Calculated properties

AlIn7Ga4Te2Se10, sheet by PBE+D4 (remark: doubtful: it includes the strain energy of another functional's geometry) -> mixing enthalpy ΔH<sub>mix</sub> with respect to In<sub>4</sub>Ga<sub>2</sub>TeSe<sub>5</sub> and Al<sub>4</sub>Ga<sub>2</sub>TeSe<sub>5</sub> in the same 2D structure -0.107 meV per atom